Computed values

formula & space group & system & functional & remark & result \\
\hline
Ru$_{3}$Rh$_{2}$CoAl$_{6}$ intermetallic & C2/m & - & hybrid DFT (HSE06) & - & density of states within about 0.4 eV of the Fermi level 0.218 states/eV per atom \\
CoIn$_{8}$ intermetallic & P-62m & - & DFT (PBEsol) & - & lowest optical phonon at the zone centre (negative if imaginary) 51.71 cm⁻¹ \\
ZrCr$_{2}$Al$_{4}$ intermetallic & I4/mmm & (101) surface plane, 3.9 Å film & DFT-LDA & doubtful: it includes the strain energy of another functional's geometry & surface energy 1.78 J/m2 \\
Ni2CuSb & Fm-3m & (110) surface, 6.3 Å film & hybrid DFT (HSE06) & - & work function 4.62 eV \\
BaZnIn intermetallic & C2/m & - & hybrid DFT (HSE06) & doubtful: it includes the strain energy of another functional's geometry & formation energy -0.35 eV/atom \\
(100)-oriented GdCuOSe surface & P4/nmm & 7.8 Å film & hybrid DFT (HSE06) & - & ionization energy 4.16 eV \\
vanadium diboride (VB$_{2}$) & P-3m1 & - & DFT (r2SCAN) & - & lattice constant a 2.985 Å; lattice constant c 3.013 Å \\
MoAl & P4/nmm & (100) surface, 6.4 Å film & HSEsol & - & density of states within about 0.2 eV of the Fermi level 0.598 states/eV per atom \\
TaSeS & Cm & - & rVV10 & - & density of states within about 0.4 eV of the Fermi level 0.496 states/eV per atom; energy of mixing from TaS2 and TaSe2 in the R-3m structure -0.735 meV/atom \\
palladium indium sulfide Pd$_{2}$InS$_{3}$ & P-3m1 & P incorporated on the S sublattice (PS), 1 in 18 & DFT (r2SCAN) & - & density of states within about 0.4 eV of the Fermi level 0.365 states/eV per atom \\
manganese iron germanide MnFeGe & Pmmn & - & hybrid DFT (HSE06) & - & net magnetic moment 2.07 μB/atom \\
K2CdSnS4 & I-42m & (001) surface, 13.4 Å film & r2SCAN+D3(BJ) & - & electron affinity 5.57 eV \\